F-43m InP(100) on F-43m ZnSe(100), fit 2 | r2SCAN+rVV10 (remark: this method missed its lab check) | conduction offset (film less substrate): -0.72 eV